| compound | space group | theory | remark | magnetic moment per atom [μB/atom] | observed |
|---|---|---|---|---|---|
| NiPdF6 | R-3 | r²SCAN+U | - | 0.25 | saturation moment per atom = 0.177 μB (LiSbF6 type, 4.2 K, magnetization vs 1/H) |
| Mg3WN4 | I4/mmm | r²SCAN | - | 0.00 | - |
| Sc2TiN3 | I4/mmm | r²SCAN | - | 0.00 | - |
| gallium ruthenium oxide (GaRuO4) | P2/c | r²SCAN | - | 0.00 | - |
| MnSn(PO4)2 | P2_1/m | r²SCAN+U | - | 0.00 | - |
| dysprosium sulfide (Dy3S4) | I-43d | r²SCAN | 4f moments left out | 0.00 | - |
| TiPN3 | C2/c | r²SCAN | - | 0.00 | - |
| cubic cobalt zirconium hexafluoride | Fm-3m | r²SCAN | - | 0.00 | - |